Crystal  Space group  Method  Remark  Highest phonon wavenumber at q = 0 (without LO–TO splitting) [cm⁻¹]
GaB2As3  #44  PET-OMat-S (machine-learned potential)  without LO-TO splitting  620